Computed values

Zn3Cd2MgTe6 (#25), chlorine-on-tellurium substitution (Cl(Te)) (site 3 of 6), on 1 of 12 sublattice sites by DFT (r2SCAN) -> a 4.477 Å, lattice constant b 4.512 Å, lattice parameter c 18.90 Å, average bond length at the dopant site (4 nearest neighbors) 2.861 Å, per-atom volume change ΔV/V0 0.767 %
Ga6Co5Mn (#71) by DFT (PBEsol) -> a 3.995 Å, lattice constant b 5.808 Å, lattice parameter c 12.00 Å
GaSnCsF6 (#1), neutral fluorine vacancy (V(F)) (site 1 of 6), supercell size: 27 atoms by DFT (PBEsol) -> total magnetic moment per cell 1 Bohr magnetons
ordered Mg0.5Zn0.5O (#156), indium-on-zinc substitution (In(Zn)), on 1 of 9 sublattice sites by r²SCAN+D3(BJ) (remark: doubtful: it includes the strain energy of another functional's geometry) -> energy of substitution 1.41 eV
rhombohedral GaLaO3, chromium-on-gallium substitution (Cr(Ga)), on 1 of 8 sublattice sites by DFT (r2SCAN) -> total magnetic moment per cell 3 Bohr magnetons, largest atomic spin magnetic moment 2.511 Bohr magnetons
Ag2SiSe3 (Cmc21), (100) surface, 18.0 Å film by hybrid DFT (HSE06) -> theoretical Eg 1.95 eV
trigonal BaSi2 (#164), neutral nickel in an interstitial position (Ni(i)), supercell of 54 atoms, under silicon-rich conditions by AM05 (remark: doubtful: it includes the strain energy of another functional's geometry) -> formation energy E_f 0.75 eV
Ag2Co3 (#156) by DFT (r2SCAN) -> a 2.684 Å, lattice parameter c 21.69 Å
SnRh6Mg5 (010) (#65), t_film = 19.7 Å by DFT (PBEsol) -> E_surf 1.78 J m⁻²
Ni6PdFe (#187), neutral nickel vacancy (V(Ni)) (site 1 of 2), relative to the pure elements, supercell of 24 atoms by PET-OMat-S (machine-learned potential) -> formation energy E_f 1.30 eV
Ir3Cr (311) (#221), t_film = 5.7 Å by PET-OMat-S (machine-learned potential) -> E_surf 3.02 J m⁻²
ordered In0.6Ga0.4P0.4As0.6 (010) (#8), t_film = 6.2 Å by hybrid DFT (HSE06) -> theoretical minimum vertical band gap 1.416 eV
Ge4Si3 (#119), neutral germanium vacancy (V(Ge)) (site 5 of 5), supercell of 70 atoms, under silicon-rich conditions by DFT-LDA (remark: doubtful: it includes the strain energy of another functional's geometry) -> formation energy E_f 2.77 eV
ordered Mg0.2Zn0.8Se0.8Te0.2 (#44) by DFT-LDA -> electron effective mass m* 0.10 mₑ
Pb8Sn2Se5Te5 (P1) by DFT (PBEsol) -> a 4.412 Å, lattice constant b 7.644 Å, lattice parameter c 18.21 Å
WMg4Te3O16 (#5) by hybrid DFT (HSE06) -> average nearest-neighbor distance around W (CN = 6) 1.942 Å, average nearest-neighbor distance around Te (CN = 6) 1.931 Å
Fe3Ti2Zr (110) (#123), t_film = 8.4 Å by SevenNet-l3i5 (machine-learned potential) -> E_surf 1.63 J m⁻²
YLa2Mg (#99) by DFT (r2SCAN) -> a 3.779 Å, lattice parameter c 9.191 Å
Sn2Ba2S3O3 (#69) by hybrid DFT (HSE06) (remark: doubtful: it includes the strain energy of another functional's geometry) -> alloy formation enthalpy from the Pm-3m parent compounds BaSnO3 and BaSnS3 146.1 meV per atom
delafossite AgAlO2 (R-3m), As substituting for Al, 1 in 16 by DFT (r2SCAN) -> energy of substitution 7.30 eV
NiRh7 (#225), neutral rhodium vacancy (V(Rh)) (next to 2 Ni and 10 Rh), supercell of 32 atoms, under nickel-rich conditions by AM05 (remark: doubtful: it includes the strain energy of another functional's geometry) -> formation energy E_f 2.22 eV
HfGa2CdO6 (10-10) (#164), t_film = 8.9 Å by HSEsol -> ionization potential 6.62 eV
Al7Ag2CaSr2 (#12), neutral strontium self-interstitial (Sr(i)), supercell size: 36 atoms by hybrid DFT (HSE06) -> DOS near EF (about ±0.4 eV) 0.325 states/eV per atom
Ga2Sc4CN (#164), neutral gallium on the scandium site (Ga(Sc)) (next to 3 C), relative to the pure elements, supercell of 32 atoms by hybrid DFT (HSE06) (remark: doubtful: it includes the strain energy of another functional's geometry) -> formation energy E_f 2.05 eV
BiSnAu2 (#187), silicon-on-bismuth substitution (Si(Bi)), on 1 of 8 sublattice sites by hybrid DFT (HSE06) -> energy of substitution 0.63 eV
B20 NiSi (#198), lithium-on-nickel substitution (Li(Ni)), on 1 of 16 sublattice sites by hybrid DFT (HSE06) -> energy of substitution 1.27 eV
ordered CdS0.75Te0.125Se0.125 (#6) by DFT (r2SCAN) -> ΔHf -0.74 eV/atom
ordered Hf0.5Zr0.5NbN2 (#12) by DFT (PBEsol) -> incompressibility 296 GPa
In2CuAsSe2 (100) (#119), t_film = 8.4 Å by DFT-LDA -> ionization potential 4.97 eV
mitrofanovite Pt3Te4, zirconium-on-platinum substitution (Zr(Pt)) (next to 3 Pt and 3 Te), on 1 of 12 sublattice sites by optB88-vdW (remark: doubtful: it includes the strain energy of another functional's geometry) -> energy of substitution -1.40 eV
Nb6Mo5Al (Immm) by DFT (r2SCAN) -> a 4.533 Å, lattice constant b 6.476 Å, lattice parameter c 13.67 Å, crystallographic density Dx 8.805 g/cm^3, average nearest-neighbour interatomic distance 2.764 Å, closest atom–atom distance 2.751 Å
Al3Ta4 (#191) by DFT (r2SCAN) -> a 5.112 Å, lattice parameter c 5.117 Å